1. GaTi2SbO8 (space group P21/c), (101) surface: r2SCAN surface energy σ 1.21 J m⁻²
2. Ta (space group Im-3m), (110) surface: r2SCAN surface energy σ 2.57 J m⁻² [observed: Ta (bcc, Im-3m): mean surface energy = 2.9 J/m² (best value, extrapolated to 0 K)]
3. Rh₅VMg₂B₂ (space group P4/mbm, #127), (310) face: r2SCAN surface energy σ 2.16 J m⁻²
4. Mn2CoAl (space group P42/mnm), (100) surface: r2SCAN surface energy σ 1.99 J m⁻²